Calculated properties

formula, system, functional, remark, result
"Si-F hydrolysis of SiH(SiH3)2-F by H2O (halogen-etched Si cluster model, aqueous)", "3 additional explicit water molecules, pure water, associative mechanism", LC-ωPBE-D3(BJ)/SMD//B3LYP-D4, this method missed its lab check, largest free energy barrier at 25 °C measured from the reactants or any preceding minimum 65.4 kJ/mol; common logarithm of the transition-state theory (TST) rate per bond per second in pure water at 25 °C 1.3
wet-etch step in which HF in water breaks the Si-Ge bond of the SiGe cluster model SiF3-GeH3, "microsolvated by 3 extra waters, 1 mol/L etchant, associative route", ωB97M-V/SMD//B3LYP-D4, this method missed its lab check; a lower path may exist; ωB97M-V's barriers for Ge and SiGe are far above those from measured etch rates, "largest free energy barrier at 25 °C measured from the reactants or any preceding minimum 87.7 kJ/mol; per-bond log10 TST rate (rate in s⁻¹) for 1 M etchant at T = 25 °C -2.6; log_10 of the second-order transition-state theory rate constant per bond in M⁻¹ s⁻¹ (25 °C, dilute limit) -2.6"
the aqueous cleavage of the B-N bond of B(OH)2-NHSiH3 (a cluster model of SiBN) by F⁻, "3 further explicit waters, etchant at 1 mol/L, an alternative to the lowest path found, associative path", ωB97M-V/C-PCM//B3LYP-D4, this method missed its lab check, largest free energy barrier at 25 °C measured from the reactants or any preceding minimum 70.9 kJ/mol
the aqueous cleavage of the Si-N bond of Si(NH2)3-NHSi(OH)3 (a cluster model of silicon nitride) by OH⁻, "3 further explicit waters, etchant at 1 mol/L, an alternative to the lowest path found, associative path", LC-ωPBE-D3(BJ)/SMD//B3LYP-D4, this method missed its lab check; ωB97M-V's Si-N barriers are far below those from measured etch rates, largest free energy barrier at 25 °C measured from the reactants or any preceding minimum 57.8 kJ/mol
Si–O bond-breaking reaction of the SiO2 model cluster Si(OSiH3)F2-OSiH3 with HO2⁻ (O–O bond retained) in water, "3 additional explicit water molecules, 1 M etchant, associative pathway, not the lowest path found", LC-ωPBE-D3(BJ)/SMD//B3LYP-D4, "this method missed its lab check; rough, as a constrained structure stands in for a saddle", largest free energy barrier at 25 °C measured from the reactants or any preceding minimum 69.8 kJ/mol
wet-etch step in which HF in water breaks the Si-Ge bond of the SiGe cluster model SiH2(OH)-GeH3, "microsolvated by 3 extra waters, 1 mol/L etchant, associative route", ωB97M-V/SMD//B3LYP-D4, this method missed its lab check; ωB97M-V's barriers for Ge and SiGe are far above those from measured etch rates, "largest free energy barrier at 25 °C measured from the reactants or any preceding minimum 59.9 kJ/mol; per-bond log10 TST rate (rate in s⁻¹) for 1 M etchant at T = 25 °C 2.3; log_10 of the second-order transition-state theory rate constant per bond in M⁻¹ s⁻¹ (25 °C, dilute limit) 2.3"
the aqueous cleavage of the Ge-Sn bond of GeH2(OH)-SnH3 (a cluster model of GeSn) by HF2⁻, "3 further explicit waters, etchant at 1 mol/L, direct path with no adduct", ωB97M-V/SMD//B3LYP-D4, this method missed its lab check, "largest free energy barrier at 25 °C measured from the reactants or any preceding minimum 105.5 kJ/mol; per-bond log10 TST rate (rate in s⁻¹) for 1 M etchant at T = 25 °C -5.7; log_10 of the second-order transition-state theory rate constant per bond in M⁻¹ s⁻¹ (25 °C, dilute limit) -5.7"
"the aqueous cleavage of the Si-O bond of Si(OH)-O at a corner of the cube Si8O12, whose other corners bear H (a cluster model of SiO2) by HF2⁻", "3 further explicit waters, etchant at 1 mol/L, associative path", r2SCAN-D4/SMD//B3LYP-D4, this method missed its lab check, largest free energy barrier at 25 °C measured from the reactants or any preceding minimum 45.8 kJ/mol; per-bond log10 TST rate (rate in s⁻¹) for 1 M etchant at T = 25 °C 4.8
the aqueous cleavage of the Ti-O bond of TiF3-OTi(OH)3 (a cluster model of TiO2) by OH⁻, "3 further explicit waters, etchant at 1 mol/L, hydrolysis", ωB97M-V/C-PCM//B3LYP-D4, "this method missed its lab check; the metal has fewer neighbors than in many solids, so may react far more easily than its film; the metal may hold too few waters; ωB97M-V's barriers on metals are below measured ones; forms with a further bridge, which can be much lower, were left out", largest free energy barrier at 25 °C measured from the reactants or any preceding minimum 38.3 kJ/mol; per-bond log10 TST rate (rate in s⁻¹) for 1 M etchant at T = 25 °C 6.1
wet-etch step in which HF in water breaks the Si-O bond of the SiO2 cluster model Si(OH)2F-OSiH3, "no further explicit waters, etchant at 1 mol/L, associative path", PBE0-D3(BJ)/SMD//B3LYP-D4, this method missed its lab check, largest free energy barrier at 25 °C measured from the reactants or any preceding minimum 92.6 kJ/mol; per-bond log10 TST rate (rate in s⁻¹) for 1 M etchant at T = 25 °C -3.4
aqueous-phase reaction of OH⁻ with SiH2(OH)-SiF3 (Si cluster model) that breaks the Si-Si bond, "microsolvated by 3 extra waters, 1 mol/L etchant, associative route", LC-ωPBE-D3(BJ)/SMD//B3LYP-D4, this method missed its lab check, largest free energy barrier at 25 °C measured from the reactants or any preceding minimum 48.7 kJ/mol; per-bond log10 TST rate (rate in s⁻¹) for 1 M etchant at T = 25 °C 4.3
the aqueous cleavage of the B-O bond of [B(OH)3-OSiH3]⁻ (a cluster model of borosilicate glass) by F⁻, "3 further explicit waters, etchant at 1 mol/L, dissociative path", DLPNO-CCSD(T)/CBS//B3LYP-D4 plus ωB97M-V/SMD solvation, this method missed its lab check; continuum solvation is poor at so high a charge, largest free energy barrier at 25 °C measured from the reactants or any preceding minimum 67.7 kJ/mol; per-bond log10 TST rate (rate in s⁻¹) for 1 M etchant at T = 25 °C 0.9
the aqueous cleavage of the Al-N bond of [Al(OH)3-NH2]⁻ (a cluster model of AlN in an alkali) by HCl, "3 further explicit waters, etchant at 1 mol/L, its parts already together, a path on which the metal first binds the new group", r2SCAN-D4/SMD//B3LYP-D4, "this method missed its lab check; the metal has fewer neighbors than in many solids, so may react far more easily than its film; the metal may hold too few waters; ωB97M-V's barriers on metals are below measured ones", largest free energy barrier at 25 °C measured from the reactants or any preceding minimum 42.2 kJ/mol; common logarithm of the transition-state theory (TST) rate per bond per second with 1 molar pre-associated etchant at 25 °C 5.4
"the aqueous cleavage of the Sn-O bond of Sn(OH)3-OZn(OH)(H2O)2 (a cluster model of an oxide of In, Ga, Zn or Sn, such as IGZO or ITO) by OH⁻", "3 further explicit waters, etchant at 1 mol/L, hydrolysis", ωB97M-V/SMD//B3LYP-D4, "this method missed its lab check; the metal has fewer neighbors than in many solids, so may react far more easily than its film; the metal may hold too few waters; ωB97M-V's barriers on metals are below measured ones; forms with a further bridge, which can be much lower, were left out", largest free energy barrier at 25 °C measured from the reactants or any preceding minimum 55.5 kJ/mol; per-bond log10 TST rate (rate in s⁻¹) for 1 M etchant at T = 25 °C 3.1
breaking of the Si-N bond by HF2⁻(aq) in SiN_x modeled as the cluster Si(NHSiH3)(NH2)2-NH2, "microsolvated by 3 extra waters, 1 mol/L etchant, associative route", ωB97M-V/SMD//B3LYP-D4, this method missed its lab check; ωB97M-V's Si-N barriers are far below those from measured etch rates, "largest free energy barrier at 25 °C measured from the reactants or any preceding minimum 27.4 kJ/mol; per-bond log10 TST rate (rate in s⁻¹) for 1 M etchant at T = 25 °C 8.0; log_10 of the second-order transition-state theory rate constant per bond in M⁻¹ s⁻¹ (25 °C, dilute limit) 8.0"
the aqueous cleavage of the Si-O bond of Si(OSiH3)2(OH)-OSiH3 (a cluster model of SiO2) by NH2O⁻, "3 further explicit waters, etchant at 1 mol/L, associative path", PBE0-D3(BJ)/SMD//B3LYP-D4, "this method missed its lab check; B3LYP-D4 and ωB97M-V disagree, so the saddle may be misplaced; a lower path may exist", largest free energy barrier at 25 °C measured from the reactants or any preceding minimum 76.0 kJ/mol; per-bond log10 TST rate (rate in s⁻¹) for 1 M etchant at T = 25 °C -0.5
Ge-Ge bond cleavage by HF in the germanium cluster model GeHF2-GeH3 in water, "microsolvated by 3 extra waters, 1 mol/L etchant, associative route", r2SCAN-D4/SMD//B3LYP-D4, this method missed its lab check; the vibrations don't confirm a saddle; ωB97M-V's barriers for Ge and SiGe are far above those from measured etch rates, largest free energy barrier at 25 °C measured from the reactants or any preceding minimum 151.2 kJ/mol; per-bond log10 TST rate (rate in s⁻¹) for 1 M etchant at T = 25 °C -13.7
the aqueous cleavage of the Y-O bond of Y(OH)2(H2O)-OSi(OH)3 (a cluster model of a silicate of Y) by H3PO4, "3 further explicit waters, etchant at 1 mol/L, a path on which the metal first binds the new group", PBE0-D3(BJ)/SMD//B3LYP-D4, "this method missed its lab check; rough, as its top isn't a saddle; the metal has fewer neighbors than in many solids, so may react far more easily than its film; the metal may hold too few waters; ωB97M-V's barriers on metals are below measured ones; forms with a further bridge, which can be much lower, were left out", "free energy of activation ΔG_act (25 °C, max. rise from reactants or any prior minimum, even off-path) 39.6 kJ/mol; per-bond log10 TST rate (rate in s⁻¹) for 1 M etchant at T = 25 °C 5.9"
the aqueous cleavage of the Ge-H bond of Ge(SiH3)F2-H (a cluster model of SiGe) by OH⁻, "3 further explicit waters, etchant at 1 mol/L, an alternative to the lowest path found, associative path", DLPNO-CCSD(T)/CBS//B3LYP-D4 plus ωB97M-V/SMD solvation, "this method missed its lab check; rough, as a constrained structure stands in for a saddle; ωB97M-V's barriers for Ge and SiGe are far above those from measured etch rates", largest free energy barrier at 25 °C measured from the reactants or any preceding minimum 141.1 kJ/mol
the aqueous cleavage of the Si-O bond of Si(OH)2-O in the ring Si(OH)2O(Si(OH)2O)3 (a cluster model of SiO2) by water (helped by H3PO4), "3 further explicit waters, etchant at 1 mol/L, associative path", r2SCAN-D4/SMD//B3LYP-D4, this method missed its lab check, largest free energy barrier at 25 °C measured from the reactants or any preceding minimum 77.4 kJ/mol; per-bond log10 TST rate (rate in s⁻¹) for 1 M etchant at T = 25 °C -0.8
rupture of the Si–N bond of Si(NH2)2F-NHSiH3 (a molecular model of silicon nitride) by the OH⁻ anion together with the N(CH3)4⁺ cation in water, "explicit solvation by 3 extra waters, 1 molar etchant in preassociated form, associative channel", ωB97M-V/SMD//B3LYP-D4, "this method missed its lab check; probably overstates the barrier, as another protonated group would leave first; ωB97M-V's Si-N barriers are far below those from measured etch rates", "free energy of activation ΔG_act (25 °C, max. rise from reactants or any prior minimum, even off-path) 51.5 kJ/mol; common logarithm of the transition-state theory (TST) rate per bond per second with 1 molar pre-associated etchant at 25 °C 3.8"
the aqueous cleavage of the In-N bond of InCl2(H2O)-NH2 (a cluster model of InN) by acid hydrolysis with H3O⁺, "3 further explicit waters, etchant at 1 mol/L, hydrolysis", ωB97M-V/SMD//B3LYP-D4, "this method missed its lab check; the metal has fewer neighbors than in many solids, so may react far more easily than its film; the metal may hold too few waters; ωB97M-V's barriers on metals are below measured ones", largest free energy barrier at 25 °C measured from the reactants or any preceding minimum 62.2 kJ/mol; per-bond log10 TST rate (rate in s⁻¹) for 1 M etchant at T = 25 °C 1.9
"Si-N bond breaking by H2O (H3PO4-assisted, aqueous, Si3N4 cluster model SiH(OH)2-NHSiH3)", "microsolvated by 3 extra waters, 1 mol/L etchant, associative route", r2SCAN-D4/SMD//B3LYP-D4, this method missed its lab check; ωB97M-V's Si-N barriers are far below those from measured etch rates, largest free energy barrier at 25 °C measured from the reactants or any preceding minimum 39.9 kJ/mol; per-bond log10 TST rate (rate in s⁻¹) for 1 M etchant at T = 25 °C 5.8
the aqueous cleavage of the Si-O bond of Si(CH3)2(OH)-OH (a cluster model of a low-k organosilicate) by HF, "3 further explicit waters, etchant at 1 mol/L, associative path", ωB97M-V/C-PCM//B3LYP-D4, this method missed its lab check, largest free energy barrier at 25 °C measured from the reactants or any preceding minimum 96.5 kJ/mol; per-bond log10 TST rate (rate in s⁻¹) for 1 M etchant at T = 25 °C -4.1
breaking of the Si-N bond by HF2⁻(aq) in SiN_x modeled as the cluster Si(NH2)3-N(SiH3)2, "3 additional explicit water molecules, 1 M etchant, associative pathway, not the lowest path found", DLPNO-CCSD(T)/CBS//B3LYP-D4 plus ωB97M-V/SMD solvation, this method missed its lab check; ωB97M-V's Si-N barriers are far below those from measured etch rates, largest free energy barrier at 25 °C measured from the reactants or any preceding minimum 94.4 kJ/mol
the aqueous cleavage of the Si-Si bond of SiF3-SiH3 (a cluster model of silicon) by HF2⁻, "3 further explicit waters, etchant at 1 mol/L, associative path", PBE0-D3(BJ)/SMD//B3LYP-D4, this method missed its lab check, largest free energy barrier at 25 °C measured from the reactants or any preceding minimum 63.3 kJ/mol; per-bond log10 TST rate (rate in s⁻¹) for 1 M etchant at T = 25 °C 1.7
the aqueous cleavage of the P-F bond of [PH(O)2-F]⁻ by acid hydrolysis with H3O⁺, "3 further explicit waters, etchant at 1 mol/L, associative path", LC-ωPBE-D3(BJ)/SMD//B3LYP-D4, "this method missed its lab check; probably too high, as the hydronium must stay beside the bond", largest free energy barrier at 25 °C measured from the reactants or any preceding minimum 88.2 kJ/mol; per-bond log10 TST rate (rate in s⁻¹) for 1 M etchant at T = 25 °C -2.7
the aqueous cleavage of the Si-O bond of Si(OH)2F-OSiH3 (a cluster model of SiO2) by acid hydrolysis with H3O⁺, "1 further explicit water, etchant at 1 mol/L, associative path", PBE0-D3(BJ)/SMD//B3LYP-D4, "this method missed its lab check; a structure keeps a stray imaginary mode; with so few waters the separated reactants lie too high, so the etchant seems too reactive", largest free energy barrier at 25 °C measured from the reactants or any preceding minimum 84.8 kJ/mol; per-bond log10 TST rate (rate in s⁻¹) for 1 M etchant at T = 25 °C -2.1
aqueous cleavage of the Si-O bond of Si(OH)2-O in the ring Si(OH)2O(SiH2O)4 (a cluster model of SiO2) by HF with H3O⁺, "explicit solvation by 3 extra waters, 1 molar etchant in preassociated form, associative channel", r2SCAN-D4/SMD//B3LYP-D4, this method missed its lab check, largest free energy barrier at 25 °C measured from the reactants or any preceding minimum 61.3 kJ/mol; common logarithm of the transition-state theory (TST) rate per bond per second with 1 molar pre-associated etchant at 25 °C 2.1
aqueous cleavage of the Si-N bond of Si(OH)3-NH2 (a cluster model of silicon nitride) by NH2OH (by its O), "3 additional explicit water molecules, 1 M etchant, associative pathway, not the lowest path found", ωB97M-V/SMD//B3LYP-D4, this method missed its lab check; ωB97M-V's Si-N barriers are far below those from measured etch rates, largest free energy barrier at 25 °C measured from the reactants or any preceding minimum 61.4 kJ/mol
water attack on the SiN_x model cluster Si(NHSiH3)2(NH2)-NH2 in the aqueous phase with rupture of the Si–N bond, "associative mechanism in pure water, 3 extra explicit H2O, alternative to the lowest-energy path found", LC-ωPBE-D3(BJ)/SMD//B3LYP-D4, this method missed its lab check; ωB97M-V's Si-N barriers are far below those from measured etch rates, largest free energy barrier at 25 °C measured from the reactants or any preceding minimum 77.0 kJ/mol
Si-N bond breaking by HF(aq) plus H3O⁺(aq) in SiCN modeled as a Si(CH3)(NH2)2-NHSiH3 cluster, "explicit solvation by 3 extra waters, 1 molar etchant in preassociated form, associative channel", ωB97M-V/SMD//B3LYP-D4, "this method missed its lab check; probably overstates the barrier, as another protonated group would leave first; another path, with a much lower barrier, may be taken instead; ωB97M-V's Si-N barriers are far below those from measured etch rates", largest free energy barrier at 25 °C measured from the reactants or any preceding minimum 52.0 kJ/mol; common logarithm of the transition-state theory (TST) rate per bond per second with 1 molar pre-associated etchant at 25 °C 3.7